Formula & Case & Method & Net spin on all the Hf atoms [electrons] & Net spin on all the La atoms [electrons] & Net spin on all the O atoms [electrons] & Net spin on all the Sn atoms [electrons] \\
\hline
monoclinic HfO₂ & (La_Hf + Sn_Hf) complex, charge 0, spin 1/2, about C1 symmetry & HSE06 & -0.02 & 0.01 & 1.01 & -0.01 \\